[rev-vdW-DF2] SiCl adsorbed on Ni-terminated δ-Ni2Si(100) (axes b < a < c) precovered with 9.6 SiCl per nm², 1.05 nm² cell (remark: the surface itself rearranges; the layer rearranges into a higher form than its reference, and a lower one may exist; an adsorbed state may be short-lived): shortest interfacial Si–Ni bond, adsorbate Si to surface Ni = 2.16 Å, nearest-neighbor distance from adsorbate Si to surface Si = 2.79 Å, Si–Cl bond distance in the adsorbate = 2.06 Å